formula & space group & method & result \\
\hline
Bi$_4$Al$_3$I$_{13}$ & Cm & r²SCAN+D4 & crystal density 4.92 g cm⁻³ \\
LiNi$_3$O$_4$ & I4$_1$32 & r²SCAN+U & crystal density 5.83 g cm⁻³; E$_{compound}$ − E$_{competing}$ phases 25 meV atom⁻¹; DOS at the Fermi level 0.19 per eV per atom \\
Li$_2$NiGa & F$\bar{4}$3m & r²SCAN & crystal density 4.77 g cm⁻³; cohesive energy per atom 2.92 eV per atom; DOS at the Fermi level 0.43 per eV per atom \\
TiCoNi$_2$ & P6$_3$/mmc & r²SCAN & crystal density 8.15 g cm⁻³; E$_{compound}$ − E$_{competing}$ phases 28 meV atom⁻¹; cohesive energy per atom 5.03 eV per atom; DOS at the Fermi level 0.42 per eV per atom \\